Computed values

A surface Zn atom (bonded to 3 F and O, and to F of the adsorbate; 1.2 Å below the adsorbate-free surface's top heavy atom) beside reacted NF3 (split into NO (with O from the slab, with no bond to the surface) and 3 × F (on Zn)) on fluorinated wurtzite ZnO(10-10), with 11.9 F per nm² (coverage 0.75 per nm²) was studied in HSE06 ΔSCF on r2SCAN+rVV10 geometries (remark: its lab check passed, but had no case like this; the surface is metastable, as it has a lower form; its calibration, in a metal, may not carry over; other products may be lower), where its core-level Zn 2p3/2 binding energy (from the vacuum level of the adsorbate-free surface, calibrated to one measured line) equals 1028.81 eV.